Computed values

MoNi2Pt2 (C2/m)
functional: r2SCAN meta-GGA
density of states at the Fermi energy: 0.79 per eV per atom